* polar Pca2₁ phase of HfO2 with 3.12 cat.% Mg and compensating vacancies on 1.56% of O sites, (001) growth plane, -1% biaxial strain, disorder represented by a single quasi-random Hf31MgO63 supercell: HSE06 on r2SCAN+rVV10 geometries (remark: not checked against measurements) theoretical energy band gap (counting any defect levels) 5.38 eV
* wurtzite AlN with 8.33% Nd on the cation sublattice, stress-free, Al44Nd4N48 SQS supercell, one configuration: HSE06 (remark: this method missed its lab check; 4f levels left out) theoretical energy band gap (counting any defect levels) 4.58 eV